Computed values

Formula & Symmetry & Functional & Crystal density [g cm⁻³] & Formation energy ΔE$_{cp}$ relative to the most competing phases [meV atom⁻¹] & Cohesive energy E$_{c}$ [eV atom⁻¹] & Electronic density of states at the Fermi level N(E$_{F}$) [per eV per atom] \\
\hline
TiNb$_{3}$Te$_{6}$ & P6$_{3}$22 & r2SCAN+rVV10 & 7.21 & 4 & 4.67 & 0.27 \\